According to r2SCAN meta-GGA, ordered W0.5Mo0.5Ru (P4/mmm, tetragonal) has an elastic stiffness c13 of 262.1 GPa, an elastic stiffness c33 of 422.8 GPa, an elastic stiffness c44 of 151.4 GPa, a VRH Poisson's ratio of 0.328, a polycrystalline longitudinal elastic wave velocity v_l of 5.896 km s⁻¹ and an aggregate shear-wave velocity V_S of 2.984 km s⁻¹.
According to GGA-PBEsol, SrCa2As2 (P-3m1, trigonal) has an elastic stiffness c13 of 28.72 GPa, an elastic stiffness c33 of 44.24 GPa, an elastic stiffness c44 of 32.44 GPa, a VRH Poisson's ratio of 0.268, a polycrystalline longitudinal elastic wave velocity v_l of 4.388 km s⁻¹ and an aggregate shear-wave velocity V_S of 2.470 km s⁻¹.
At the HSE06 hybrid DFT level, Ru3Zn (P4/mmm) shows an elastic stiffness c13 of 212.4 GPa, an elastic stiffness c33 of 268.8 GPa, an elastic stiffness c44 of 163.9 GPa, a VRH Poisson's ratio of 0.301, a polycrystalline longitudinal elastic wave velocity v_l of 5.934 km s⁻¹ and an aggregate shear-wave velocity V_S of 3.163 km s⁻¹.
At the N12 level, Ca3Se2Te (P-3m1, trigonal) shows an elastic stiffness c13 of 29.38 GPa, an elastic stiffness c33 of 77.97 GPa, an elastic stiffness c44 of 35.72 GPa, a VRH Poisson's ratio of 0.229, a polycrystalline longitudinal elastic wave velocity v_l of 4.552 km s⁻¹ and an aggregate shear-wave velocity V_S of 2.699 km s⁻¹.
At the HSE06+D3(BJ) level, ordered In0.25Al0.75Se (P6_3mc, hexagonal) shows an elastic stiffness c13 of 12.94 GPa, an elastic stiffness c33 of 46.44 GPa, an elastic stiffness c44 of 11.95 GPa and a VRH Poisson's ratio of 0.252.
According to HSE06 hybrid DFT, Sc2ZnAl (P4/mmm, tetragonal) has an elastic stiffness c13 of 65.97 GPa, an elastic stiffness c33 of 111.5 GPa, an elastic stiffness c44 of 91.22 GPa, a VRH Poisson's ratio of 0.227, a polycrystalline longitudinal elastic wave velocity v_l of 6.179 km s⁻¹ and an aggregate shear-wave velocity V_S of 3.670 km s⁻¹.
According to GAM, HfCoNiSi2 (I-4m2, tetragonal) has an elastic stiffness c13 of 174.4 GPa, an elastic stiffness c33 of 355.2 GPa, an elastic stiffness c44 of 157.6 GPa, a maximum site-projected spin moment of 0.462 μ_B, a VRH Poisson's ratio of 0.269 and a polycrystalline longitudinal elastic wave velocity v_l of 6.351 km s⁻¹.
According to r2SCAN meta-GGA, hcp manganese has an elastic stiffness c13 of 183.1 GPa, an elastic stiffness c33 of 554.6 GPa, an elastic stiffness c44 of 107.8 GPa, a VRH Poisson's ratio of 0.343, a polycrystalline longitudinal elastic wave velocity v_l of 7.209 km s⁻¹ and an aggregate shear-wave velocity V_S of 3.525 km s⁻¹. When Mn (complex cubic, I-43m) is measured, the transverse speed of sound is 3332 m/s, or 3.332 km/s (polycrystal). When Mn (cubic) is measured, the Poisson's ratio is 0.24. When Mn (α, I-43m) is measured, the longitudinal speed of sound is 5560 m/s (293 K).
According to GGA-PBEsol, ordered Cd0.4Zn0.6Te (I-4m2, tetragonal) has an elastic stiffness c13 of 38.32 GPa, an elastic stiffness c33 of 63.77 GPa, an elastic stiffness c44 of 25.57 GPa, a VRH Poisson's ratio of 0.319, a polycrystalline longitudinal elastic wave velocity v_l of 3.518 km s⁻¹ and an aggregate shear-wave velocity V_S of 1.815 km s⁻¹.
According to GGA-PBEsol, Na2CaSnCl6 (R3, rhombohedral) has an elastic stiffness c13 of 20.41 GPa, an elastic stiffness c33 of 32.06 GPa, an elastic stiffness c44 of 11.77 GPa, a VRH Poisson's ratio of 0.344, a polycrystalline longitudinal elastic wave velocity v_l of 3.791 km s⁻¹ and an aggregate shear-wave velocity V_S of 1.849 km s⁻¹.
At the PBEsol+U+D3(BJ)-ATM level, vanadyl arsenate (VAsO5) (P4/nmm, tetragonal) shows an elastic stiffness c13 of 32.19 GPa, an elastic stiffness c33 of 42.27 GPa, an elastic stiffness c44 of 25.05 GPa and a VRH Poisson's ratio of 0.251.
According to GGA-PBEsol, HfSc2Au (P4/mmm) has an elastic stiffness c13 of 82.93 GPa, an elastic stiffness c33 of 104.9 GPa, an elastic stiffness c44 of 62.20 GPa, a VRH Poisson's ratio of 0.323, a polycrystalline longitudinal elastic wave velocity v_l of 3.894 km s⁻¹ and an aggregate shear-wave velocity V_S of 1.992 km s⁻¹.